## ilmenite CdSnO3 (R-3)
vdW-DF2 results
calculated band-gap energy: 1.11 eV
observed: band gap 3.07 eV (ilmenite)

## PtPdSi2 (Pmn21), (100) surface, 3.6 Å film
DFT (PBEsol) results
average nearest-neighbor distance: 2.409 Å
z_max − z_min of the slab's atomic positions: 2.575 Å
closest atom–atom distance: 2.409 Å

## Al6As2PSb3 (Cm), (010) surface, 6.2 Å film
DFT (PBEsol) results
average nearest-neighbor distance: 2.480 Å
z_max − z_min of the slab's atomic positions: 4.889 Å
closest atom–atom distance: 2.416 Å

## CaO3Zr (P3m1, trigonal), Hf-for-Zr substitution, under +2% of biaxial strain in the (0001) plane (on the ordered crystal's own axes), 1 in 6
DFT (PBE) results
remark: doubtful: it includes the strain energy of another functional's geometry
substitution energy E_sub: -0.09 eV

## Mn (Fm-3m, cubic)
DFT (PBEsol) results
length of lattice vector a: 3.460 Å

## Al4C5HfZr (R3m, rhombohedral), neutral Hf antisite on the Al site (site 2 of 4), 33-atom cell
DFT (r2SCAN) results
DOS within ~0.4 eV of EF: 0.103 states/eV per atom

## monoclinic LaTaO4 (P21/c), (001) surface, 3.8 Å film
DFT-LDA results
calculated minimum vertical band gap: 4.291 eV

## CoFe (P-6m2), (11-20) surface, 7.4 Å film
DFT-LDA results
remark: doubtful
electron work function: 4.35 eV